Calculated properties

At the r2SCAN+rVV10 level, the reaction [C8H17S]* + MoO2Cl2 → Cl* + [C8H17S]MoO2Cl at a full inhibitor layer of 1-octanethiol (bound by OctSH + OH* → C8H17S* + H2O; 4.5 per nm²) on non-crystalline Al2O3 with 7.2 surface OH groups per square nanometer (1.11 nm² cell) (remark: one patch of a glass that a learned potential made; the slab has a lower form) shows an interatomic distance between the reacting molybdenum and sulfur atoms at the transition state of 2.49 Å, an interatomic distance between the reacting chlorine and aluminum atoms at the transition state of 3.18 Å, an interatomic distance between the reacting molybdenum and chlorine atoms at the transition state of 2.50 Å and an interatomic distance between the reacting sulfur and aluminum atoms at the transition state of 2.43 Å.